HSE06 run on Si dangling bond (backed by one Ge, one O and one Si) with Sb in place of the Si near the interface of HfO2/SiO2 on Si0.5Ge0.5(001) strained to Si, 0.6 Å deep in Si₀.₅Ge₀.₅, from interface 1 at its top (001) face bordering SiO₂ (remark: one site in one model; this method missed its lab check) finished: isotropic 121Sb hyperfine splitting constant of the atom bearing the most spin density, in the -1 charge state = 28.8 MHz